According to r2SCAN+D3(BJ), W2Re2Se7Te (space group Pm) has a heat of formation of -0.3 eV per atom.